Computed values

## VPt8 (110) surface [I4/mmm], t_film = 11.7 Å
HSEsol results
density of states within about 0.2 eV of the Fermi level: 0.777 states/eV per atom

## thortveitite (Sc2Si2O7) [C2/m], Y substituting for Sc, 1 in 6
HSE06 results
calculated widest gap near the Fermi level: 6.472 eV
calculated gap between filled and empty levels: 6.472 eV

## GaAl3P2Sb2 [Cm]
PBEsol results
energy of formation: -0.3 eV/atom

## AuInSn [F-43m]
SCAN+rVV10 results
remark: doubtful: it includes the strain energy of another functional's geometry
energy of formation: -0.3 eV/atom

## BiTeS (110) surface [C2/m], t_film = 12.3 Å
optPBE-vdW results
surface energy: 0.4 J/m2

## YIrPtSi2 (100) surface [P4/nmm], t_film = 8.2 Å
PBEsol results
work function: 4.5 eV

## NiAl5, (110) film, about 8 Å thick
PBEsol+SOC results
work function: 4.5 eV

## Zr2O [P312], Va_O^{×} (site 3 of 5), 36-atom host supercell
PBEsol results
density of states within about 0.4 eV of the Fermi level: 0.509 states/eV per atom

## Mg4Zn3 [P63/m], (10-11) surface, 7.7 Å film
HSE06 results
work function: 3.4 eV

## LiRuBi2O6 [P21/c], Va_O^{×} (4-fold site), 40-atom host supercell
r²SCAN results
remark: not the ground state
net spin moment of the cell: 10 μB
largest spin moment on one atom: 1.588 μB

## MnFePd2Ni4 [Pmm2]
PBEsol results
density of states within about 0.4 eV of the Fermi level: 0.885 states/eV per atom
spin polarisation near the Fermi level: -22.49 %
largest spin moment on one atom: 3.366 μB

## Pt4S3Se5, isolated sheet
HSE06 results
remark: doubtful
ionization energy: 6.1 eV